{"formula": "gaseous TiCl3(SMe2)", "case": "name: trichloro(dimethyl sulfide)titanium", "xc": "ωB97M-V//ωB97X-D3(BJ)", "remark": "not checked against measurements", "adiabatic ionization energy [eV]": 7.45}
{"formula": "gaseous MoO2Cl(NEtMe)", "case": "name: chloro(ethylmethylamido)dioxomolybdenum", "xc": "r²SCAN-D4//ωB97X-D3(BJ)", "remark": "not checked against measurements; the ion is at best metastable", "adiabatic ionization energy [eV]": 8.72}
{"formula": "gaseous MoCl4(OEt)", "case": "name: tetrachloro(ethoxo)molybdenum", "xc": "r²SCAN-D4//ωB97X-D3(BJ)", "remark": "not checked against measurements; the ion is at best metastable", "adiabatic ionization energy [eV]": 8.18}
{"formula": "gaseous ZrCl2(OAc)", "case": "name: (acetato)dichlorozirconium", "xc": "ωB97M-V//ωB97X-D3(BJ)", "remark": "not checked against measurements", "adiabatic ionization energy [eV]": 6.76}
{"formula": "gaseous Ir(NH2)", "case": "name: amidoiridium", "xc": "PBE0-D3(BJ)//ωB97X-D3(BJ)", "remark": "not checked against measurements", "adiabatic ionization energy [eV]": 7.97, "vertical electron affinity [eV]": 0.79, "adiabatic electron affinity [eV]": 0.92, "anion vertical detachment energy [eV]": 1.09}
{"formula": "gaseous GaI3", "case": "name: gallium triiodide", "xc": "ωB97M-V//ωB97X-D3(BJ)", "remark": "not checked against measurements", "adiabatic ionization energy [eV]": 9.34, "adiabatic electron affinity [eV]": 2.18}
{"formula": "gaseous BN", "case": "name: boron mononitride", "xc": "ωB97M-V//ωB97X-D3(BJ)", "adiabatic ionization energy [eV]": 11.12, "adiabatic electron affinity [eV]": 2.93}
{"formula": "gaseous MnO2", "case": "name: manganese dioxide", "xc": "B2GP-PLYP-D3(BJ)//ωB97X-D3(BJ)", "remark": "not checked against measurements; the double hybrid and the other functionals disagree; spin-contaminated; a ground state's spin is unsure; an electronic state is unsure", "adiabatic ionization energy [eV]": 11.74}
{"formula": "gaseous P(iPr)", "case": "name: isopropylphosphorus", "xc": "ωB97M-V//ωB97X-D3(BJ)", "remark": "not checked against measurements", "adiabatic ionization energy (the cation is rearranged) [eV]": 7.81}
{"formula": "gaseous ZnEt(iBu)", "case": "name: ethyl(isobutyl)zinc", "xc": "B2GP-PLYP-D3(BJ)//ωB97X-D3(BJ)", "remark": "not checked against measurements", "adiabatic ionization energy [eV]": 7.97}
{"formula": "gaseous IrOCl4", "case": "name: tetrachlorooxoiridium", "xc": "PBE0-D3(BJ)//ωB97X-D3(BJ)", "remark": "not checked against measurements", "adiabatic ionization energy (the cation is rearranged) [eV]": 10.16, "vertical electron affinity [eV]": 4.02, "adiabatic electron affinity [eV]": 4.54, "anion vertical detachment energy [eV]": 4.93}
{"formula": "gaseous SiHPh", "case": "name: hydrido(phenyl)silicon", "xc": "ωB97M-V//ωB97X-D3(BJ)", "remark": "not checked against measurements", "adiabatic ionization energy [eV]": 7.91}
{"formula": "gaseous PF2Br", "case": "name: bromodifluorophosphine", "xc": "ωB97M-V//ωB97X-D3(BJ)", "remark": "not checked against measurements", "adiabatic ionization energy [eV]": 10.43, "adiabatic electron affinity [eV]": 0.87, "anion vertical detachment energy [eV]": 3.53}
{"formula": "gaseous HfCl2(Me-amd)", "case": "name: dichloro(N,N'-dimethylacetamidinato)hafnium", "xc": "ωB97M-V//ωB97X-D3(BJ)", "remark": "not checked against measurements", "adiabatic ionization energy [eV]": 5.41}
{"formula": "gaseous NiClBr", "case": "name: bromochloronickel", "xc": "B2GP-PLYP-D3(BJ)//ωB97X-D3(BJ)", "remark": "not checked against measurements; a ground state's spin is unsure", "adiabatic ionization energy [eV]": 10.82}
{"formula": "gaseous CH3CHOCH2CH3", "xc": "ωB97M-V//ωB97X-D3(BJ)", "remark": "not checked against measurements", "adiabatic ionization energy [eV]": 6.07}